Simulation summary

With r2SCAN, we obtain for the (111) facet of cubic holmium dihydride (H termination above Ho) a work function of 2.87 eV.
With r2SCAN+rVV10, we obtain for the (001) surface of Ba3Bi2Se6 in C2/m (ending in Se over Ba) a mean surface energy of 0.46 J/m² and a mean tensile surface stress averaged over directions of 0.1 N/m.
With r2SCAN+rVV10, we obtain for LaFeP in No. 129 an exfoliation energy of 63.0 meV/Å², an exfoliation energy of 154 meV/atom, a layer states at Fermi level of 0.39 per eV per atom, a layer work function of 2.87 eV and a layer thickness between outermost nuclei of 4.78 Å.
Calculations on the (011) facet of ordered In0.5Ga1.5O3 in No. 2 (Ga termination above O) with r2SCAN yield a surface energy of 1.01 J/m².
Calculations on the (110) facet of ZnBeTe2 in No. 122 (Te termination above ZnBe, from the bulk band edges) with HSE06 yield an electron affinity of 2.88 eV.
With r2SCAN+rVV10 with HSE06 band edges, we obtain for an As antisite on the Al site (As_Al) in Sr3Al2As4 in No. 15 a transition level above valence band (+2/+1) of 0.12 eV, a transition level below conduction band (+2/+1) of 1.66 eV, a transition level above valence band (+1/0) of 0.35 eV, a transition level below conduction band (+1/0) of 1.43 eV, a transition level above valence band (0/-1) of 1.29 eV and a transition level below conduction band (0/-1) of 0.49 eV.
Calculations on a small hole polaron in wurtzite aluminium antimonide in No. 186 with r2SCAN+rVV10 (remark: no self-trapped carrier was found) yield a trapping energy of 0.00 eV.
Calculations on a Cu antisite on the Al site (Cu_Al) in chalcopyrite copper aluminium disulphide with DD-RSH-CAM (remark: further charges may be stable) yield a transition level above valence band (0/-1) of 1.19 eV, a transition level below conduction band (0/-1) of 2.75 eV, a transition level above valence band (-1/-2) of 2.65 eV and a transition level below conduction band (-1/-2) of 1.29 eV.